Compound, Space group, Functional, Remark, Mixing energy relative to YPt5Al2 and YPt5Ga2 in the I4/mmm structure [meV atom⁻¹]
YPt5AlGa, "Fmm2, #42", PET-OMAD-S (machine-learned potential), -, 1.421
Y2Pt10AlGa3, "Amm2, #38", SOGGA11, doubtful: it includes the strain energy of another functional's geometry, 0.871